| Compound | Symmetry | Case | Functional | Remark | Result |
|---|---|---|---|---|---|
| Pb₅SSe₂Te₂ | No. 12 | (010) facet, 6.6-Å-thick slab | DFT (r2SCAN) | - | surface energy 0.52 J/m2 |
| Au₂GeBi₂ | No. 2 | (010) facet, 18.0-Å-thick slab | hybrid DFT (HSE06) | - | calculated band-gap energy 0.00 eV |
| Y6AlSb2 | P-62m | - | DFT (r2SCAN) | - | cell parameter a 8.239 angstrom; cell parameter along the c axis 4.365 angstrom |
| CaLaRh2 | P4/mmm | neutral Rh-on-La antisite, 32-atom cell | r²SCAN+SOC | - | density of states N(E) averaged over approximately EF ± 0.4 eV 0.550 states/eV per atom |
| MgCd4O5 | I4/m | - | optPBE-vdW | - | cell volume per atom 13.0 A^3/atom |
| InGa₃AsSb₃ | No. 6 | tellurium-on-antimony substitution (Te_{Sb}) (site 2 of 3), 1 in every 12 substituted | DFT (PBEsol) | - | density of states N(E) averaged over approximately EF ± 0.4 eV 0.203 states/eV per atom |
| La2Ir4InGa3 | P-4m2 | Pb substituting for In, 1 in 4 | DFT (r2SCAN) | - | cell parameter a 4.340 angstrom; cell parameter along the c axis 10.48 angstrom; mean dopant-site bond length (CN = 4) 2.666 angstrom; relative change in volume per atom 0.445 % |
| Zr₃Au₃Cu₂ | No. 189 | (101̄0) facet, 17.8-Å-thick slab | DFT (r2SCAN) | - | average distance from each atom to its closest neighbor 2.647 angstrom; film thickness t from the outermost nuclear positions 16.37 angstrom; minimum interatomic distance 2.530 angstrom |
| MgHf₂Ir₃ | No. 123 | (101) facet, 15.0-Å-thick slab | hybrid DFT (HSE06) | - | workfunction 3.47 eV |
| scandium dioxide (ScO₂) | No. 12 | (010) facet, 5.0-Å-thick slab | hybrid DFT (HSE06) | - | surface energy 1.54 J/m2 |
| ScPdIn₂ | No. 12 | - | r²SCAN+rVV10 | - | density of states N(E) averaged over approximately EF ± 0.4 eV 0.543 states/eV per atom |
| Ba6Au3AsP2 | Immm | - | rSCAN | doubtful: it includes the strain energy of another functional's geometry | enthalpy of mixing ΔH_mix from the Fm3̄m end members Ba₂AuP and Ba₂AuAs -0.108 meV per atom |